DFT results

GeSi2O6 (space group C222), +1.6% biaxial strain in the (001) plane
functional: r2SCAN
volume: 14.6 Å3/atom

Zn2YKSb2 (space group Pmm2), at 3 GPa
functional: LDA
volume: 22.8 Å3/atom

WNbO5 (space group Pmmm)
functional: PET-OMat-S (machine-learned potential)
volume: 14.3 Å3/atom

NdOI (space group P4/nmm), at 4 GPa
functional: MACE-MPA-0+D3(BJ) (machine-learned potential)
volume: 21.7 Å3/atom

Sb4N3F3 (space group C2/m), at 12 GPa
functional: PET-MAD-S 1.6 (machine-learned potential)
volume: 13.3 Å3/atom

Ga7AlN8 (space group Cm), -1% uniaxial strain along [010]
functional: MACE-MPA-0+D3(BJ) (machine-learned potential)
volume: 11.2 Å3/atom

CaCH2S3Cl (space group C2/m)
functional: PBEsol
volume: 18.8 Å3/atom

NiCu (space group P-6m2), -1% biaxial strain in the (0001) plane
functional: MEAM (force field)
volume: 11.2 Å3/atom